Simulation summary

columbite-type nickel niobate by r2SCAN+D4 => formation energy -2.6 eV/atom